First-principles data

crystal, space group, functional, remark, ΔE_f [eV atom⁻¹]
Cs3MnFe2F9, P63/mmc, PBE+U, -, -2.85
CoPtAl2, P2/m, PBE, doubtful: it includes the strain energy of another functional's geometry, -0.71